Simulation summary

With hybrid DFT (HSE06), we obtain for the sodium cobalt indium hydride Na2CoInH6 (space group Fm-3m, cubic) a calculated lowest direct bandgap of 0.56 eV. With DFT (r2SCAN), we obtain for CuH (space group P63mc) a formation energy of 0.12 eV/atom. Measurements on CuH (P63mc) find a formation enthalpy of 0.111 eV/atom (298 K). Calculations on the erbium scandium oxide ErScO3 (space group R-3, rhombohedral) with DFT (r2SCAN) yield a formation energy of -3.86 eV/atom. With phonons alone in r²SCAN, at 300 K, we obtain for intermetallic LiIrBeAl (space group F-43m, cubic) a mean free path of conduction electrons at room temperature with the r2SCAN meta-GGA of 9.3 nm.